First-principles data

Formula; Space group; System; Functional; Remark; N(E) within ~0.2 eV of E_F [states/eV per atom]
epsilon-Fe; -; (10-10) surface plane, 4.3 Å film; revPBE; doubtful; 2.112
CoFe; P-6m2; (11-20) surface, 7.4 Å film; GGA-PBE; doubtful; 2.627
ZrPtGe2; Pmn21; (010) surface, 6.2 Å film; GGA-PBEsol; -; 0.587
Ni2GaSb; Pmn21; (100) surface plane, 7.3 Å film; GGA-PBE; -; 0.724
CeNi2SiGe; I4mm; (100) surface plane, 8.2 Å film; r²SCAN; -; 1.499
WP2; Cmc21; -; GGA-PBE; -; 0.181
HfZrC2; P4/mmm; -; LDA; -; 0.141
SrSnP; P4/nmm; (100) surface plane, 10.8 Å film; GGA-PBEsol; doubtful: the average over energy may be far from the value at the Fermi level itself, and can even change the other way; 0.327